Simulation summary

crystal; case; theory; remark; result
gaseous Co(CO)(NO); name: carbonyl(nitrosyl)cobalt; binary-encounter-Bethe (BEB) theory on Hartree-Fock orbitals with an ωB97M-V threshold; "not checked against measurements; its ionization threshold is unsure; Hartree-Fock's electronic state differs from DFT's, so it's rougher; spin-contaminated"; "total electron-impact ionization cross section at 8 eV 0.0161 Å²; total electron-impact ionization cross section at 10 eV 0.245 Å²; total electron-impact ionization cross section at 12 eV 0.625 Å²; total electron-impact ionization cross section at 15 eV 1.16 Å²"
gaseous Ga(NMe2); name: (dimethylamido)gallium; binary-encounter-Bethe (BEB) theory on Hartree-Fock orbitals with an ωB97M-V threshold; not checked against measurements; total electron-impact ionization cross section at 8 eV 0.0130 Å²
gaseous CrCp(CO)(NO); name: carbonyl(cyclopentadienyl)(nitrosyl)chromium; binary-encounter-Bethe (BEB) theory on Hartree-Fock orbitals with an ωB97M-V threshold; "not checked against measurements; its ionization threshold is unsure; spin-contaminated"; "total electron-impact ionization cross section at 8 eV 0.0504 Å²; total electron-impact ionization cross section at 10 eV 0.479 Å²; total electron-impact ionization cross section at 12 eV 1.33 Å²; total electron-impact ionization cross section at 15 eV 2.67 Å²; total electron-impact ionization cross section at 20 eV 5.77 Å²; total electron-impact ionization cross section at 30 eV 11.4 Å²"
gaseous Mg(thd); name: (2,2,6,6-tetramethyl-3,5-heptanedionato)magnesium; binary-encounter-Bethe (BEB) theory on G0W0 levels//ωB97X-D3(BJ); not checked against measurements; "total electron-impact ionization cross section at 8 eV 0.622 Å²; total electron-impact ionization cross section at 10 eV 1.53 Å²; total electron-impact ionization cross section at 12 eV 2.68 Å²; total electron-impact ionization cross section at 15 eV 6.14 Å²; total electron-impact ionization cross section at 20 eV 13.9 Å²; total electron-impact ionization cross section at 30 eV 25.1 Å²"
gaseous C5Me5; name: pentamethylcyclopentadienyl radical; binary-encounter-Bethe (BEB) theory on G0W0 levels//ωB97X-D3(BJ); not checked against measurements; "total electron-impact ionization cross section at 8 eV 0.257 Å²; total electron-impact ionization cross section at 10 eV 1.07 Å²; total electron-impact ionization cross section at 12 eV 1.98 Å²; total electron-impact ionization cross section at 15 eV 4.57 Å²; total electron-impact ionization cross section at 20 eV 10.7 Å²; total electron-impact ionization cross section at 30 eV 19.4 Å²"
gaseous NbOCl; name: chlorooxoniobium; binary-encounter-Bethe (BEB) theory on G0W0 levels//ωB97X-D3(BJ); not checked against measurements; "total electron-impact ionization cross section at 8 eV 0.00199 Å²; total electron-impact ionization cross section at 10 eV 0.393 Å²; total electron-impact ionization cross section at 12 eV 0.873 Å²; total electron-impact ionization cross section at 15 eV 2.53 Å²; total electron-impact ionization cross section at 20 eV 5.00 Å²; total electron-impact ionization cross section at 30 eV 7.96 Å²"
gaseous Zn(NiPr2); name: (diisopropylamido)zinc; binary-encounter-Bethe (BEB) theory on Hartree-Fock orbitals with an ωB97M-V threshold; not checked against measurements; "total electron-impact ionization cross section at 8 eV 0.206 Å²; total electron-impact ionization cross section at 10 eV 0.989 Å²; total electron-impact ionization cross section at 12 eV 1.72 Å²; total electron-impact ionization cross section at 15 eV 3.50 Å²"